Calculated properties

1. GeF2 (Pnma): a symmetry test for polarity (on r2SCAN's structure) ideal switching field 0.0 MV/cm
2. NbI₂Cl₃ (C222₁, orthorhombic): a symmetry test for polarity (on r2SCAN+rVV10's structure) ideal switching field 0.0 MV/cm
3. SbI₃Br₂Cl₆ (P-1, triclinic): a symmetry test for polarity (on r2SCAN+rVV10's structure) ideal switching field 0.0 MV/cm
4. CaBrCl (Pca21): a switching path (energies and Berry phases in r2SCAN) ideal switching field 11.3 MV/cm
5. PbGe₂Se₃ (Ama2, orthorhombic): a switching path (energies and Berry phases in r2SCAN+rVV10) ideal switching field 3.4 MV/cm
6. Ge2BrCl3 (P21/m): a switching path ideal switching field 0.0 MV/cm
7. MoO₃·H₂O (P2₁, monoclinic): a switching path (energies and Berry phases in r2SCAN) ideal switching field 16.5 MV/cm
8. lead aluminum fluoride PbAlF₅ (P2₁/m, monoclinic): a symmetry test for polarity (on r2SCAN's structure) ideal switching field 0.0 MV/cm
9. lithium silver bromide LiAgBr₂ (Pmc2₁, orthorhombic): a switching path (energies and Berry phases in r2SCAN+rVV10) ideal switching field 51.8 MV/cm
10. LiNbO3-type FeGaO3 (R3c): a switching path (energies and Berry phases in r2SCAN) ideal switching field 26.3 MV/cm
11. tantalum vanadium oxide TaVO₅ (Pnma, orthorhombic): a symmetry test for polarity (on r2SCAN's structure) ideal switching field 0.0 MV/cm
12. Rb2Nb2OSe5 (P21): a switching path (energies and Berry phases in r2SCAN+rVV10) ideal switching field 68.6 MV/cm